Simulation summary

With rev-vdW-DF2, we obtain for niobium tungsten molybdenum sulfide (NbWMo$_{2}$S$_{8}$) (Pmm2) (under uniaxial strain of +2.4% in the [100] direction, other dimensions fixed) an electronic density of states near the Fermi level (within about 0.4 eV) of 0.297 states/eV per atom, an E$_{strain}$ of 6.205 meV/atom and a uniaxial stress (tension positive) of 4.740 GPa.
Calculations on As2 Ga4 N1 P1 (Amm2) with SCAN (remark: doubtful) yield an electronic density of states near the Fermi level (within about 0.4 eV) of 0.085 states/eV per atom.
With PBEsol, we obtain for tungsten vanadium oxide (WVO$_{4}$) (Pc) (cell parameters taken from TiVO$_{4}$) (remark: doubtful: the average over energy may be far from the value at the Fermi level itself, and can even change the other way) an electronic density of states near the Fermi level (within about 0.4 eV) of 0.426 states/eV per atom.
Calculations on copper cobalt sulfide (CuCoS$_{2}$) (P$\bar{6}$m2) with PBE+D3(BJ) yield an electronic density of states near the Fermi level (within about 0.4 eV) of 0.704 states/eV per atom, a near-E$_{F}$ spin polarization of -36.44 % and a highest spin magnetic moment among all atomic sites of 1.477 Bohr magnetons.
With r²SCAN+rVV10, we obtain for S6 Se2 Sn1 W3 (Pm) an electronic density of states near the Fermi level (within about 0.4 eV) of 0.166 states/eV per atom.
With LDA, we obtain for lanthanum iron aluminum oxide (La$_{3}$FeAl$_{2}$O$_{9}$) (Cmmm) ((001) biaxial strain, ε$_{∥}$ = +4.5%, ε$_{⊥}$ = 0) an electronic density of states near the Fermi level (within about 0.4 eV) of 0.157 states/eV per atom, a near-E$_{F}$ spin polarization of -68.16 % and a highest spin magnetic moment among all atomic sites of 3.547 Bohr magnetons.
With RPBE, we obtain for mu-Nb$_{7}$Co$_{6}$ (ε$_{biax}$ = +4.5% in the (0001) plane) an electronic density of states near the Fermi level (within about 0.4 eV) of 1.156 states/eV per atom.
Calculations on Mn1 Se1 Te1 Zn1 (R$\bar{3}$m) (non-spin-polarized) with r2SCAN yield an electronic density of states near the Fermi level (within about 0.4 eV) of 1.134 states/eV per atom.
Calculations on Ti2IrNiSi2 (Pmn21) (+1.5% biaxial strain in the (100) plane) with LDA yield an electronic density of states near the Fermi level (within about 0.4 eV) of 0.664 states/eV per atom.
Calculations on cobalt nickel silicide (Co$_{3}$NiSi$_{8}$) (R$\bar{3}$m) (at a pressure of 10 GPa) with PBE yield an electronic density of states near the Fermi level (within about 0.4 eV) of 0.254 states/eV per atom.
Calculations on Al1 Ga3 N3 P1 (P3m1) (applied [11$\bar{2}$0]–[1$\bar{1}$00] shear of +1.5%) with PBEsol yield an electronic density of states near the Fermi level (within about 0.4 eV) of 0.064 states/eV per atom, an E$_{strain}$ of 0.725 meV/atom and a stress in shear of 1.170 GPa.
Calculations on Ge6 Si5 Ta1 (P$\bar{4}$m2) (at a pressure of 4 GPa) with PBE yield an electronic density of states near the Fermi level (within about 0.4 eV) of 0.316 states/eV per atom.
With LDA, we obtain for Cl1 N2 P1 (P3m1) an electronic density of states near the Fermi level (within about 0.4 eV) of 0.355 states/eV per atom.
With rev-vdW-DF2, we obtain for ordered W$_{0.5}$Mo$_{0.5}$N (P$\bar{3}$m1) an electronic density of states near the Fermi level (within about 0.4 eV) of 0.381 states/eV per atom and a total energy with respect to the P3m1 configuration with 12% unlike-atom pairs of 0.463 meV/atom.
Calculations on the Fe-Co-Pt-Ni compound Fe$_{5}$Co$_{6}$Pt$_{2}$Ni (P4mm) (uniaxial strain ε = -1.5% along [110]) with PBEsol yield an electronic density of states near the Fermi level (within about 0.4 eV) of 0.900 states/eV per atom, a near-E$_{F}$ spin polarization of -49.19 %, a highest spin magnetic moment among all atomic sites of 2.729 Bohr magnetons, an E$_{strain}$ of 1.860 meV/atom and a uniaxial stress (tension positive) of -3.235 GPa.
Calculations on lead rhenium oxide (PbRe$_{2}$O$_{6}$) (R$\bar{3}$m) (uniaxial strain ε = +2.4% along [0001]) with PBE (remark: doubtful) yield an electronic density of states near the Fermi level (within about 0.4 eV) of 0.412 states/eV per atom and an E$_{strain}$ of 9.064 meV/atom.
Calculations on cubic CuRh$_{2}$O$_{4}$ (uniaxial strain ε = -1.5% along [110]) with PBEsol (remark: doubtful) yield an electronic density of states near the Fermi level (within about 0.4 eV) of 0.640 states/eV per atom, a near-E$_{F}$ spin polarization of -27.33 % and a uniaxial stress (tension positive) of -1.090 GPa.
Calculations on vanadium tantalum molybdenum silicide (VTa$_{2}$MoSi$_{8}$) (P4/mmm) with LDA yield an electronic density of states near the Fermi level (within about 0.4 eV) of 0.289 states/eV per atom.
Calculations on TiNbO4 (Pmma) (-2.25% uniaxial strain along [010], other dimensions held) with SCAN (remark: doubtful: the average over energy may be far from the value at the Fermi level itself, and can even change the other way) yield an electronic density of states near the Fermi level (within about 0.4 eV) of 0.591 states/eV per atom.
Calculations on ZrTa2Nb3N6 (C2/m) (at 4 GPa) with PBE yield an electronic density of states near the Fermi level (within about 0.4 eV) of 0.425 states/eV per atom.
Calculations on hafnium tungsten molybdenum nitride (HfW$_{3}$Mo$_{2}$N$_{6}$) (C2/m) (ε$_{biax}$ = -3.6% in the (001) plane) with PBE yield an electronic density of states near the Fermi level (within about 0.4 eV) of 0.382 states/eV per atom, an E$_{strain}$ of 64.04 meV/atom and an average in-plane normal stress (+ tensile, − compressive) of -28.24 GPa.
Calculations on iridium cobalt nickel silicide (Ir$_{2}$CoNi$_{5}$Si$_{8}$) (Pm) (uniaxial strain ε = -2% along [010]) with LDA yield an electronic density of states near the Fermi level (within about 0.4 eV) of 0.332 states/eV per atom.
Calculations on WTi3Te8 (Imm2) with optB88-vdW yield an electronic density of states near the Fermi level (within about 0.4 eV) of 0.631 states/eV per atom.
With revPBE, we obtain for nickel triphosphide (Im$\bar{3}$) an electronic density of states near the Fermi level (within about 0.4 eV) of 0.443 states/eV per atom.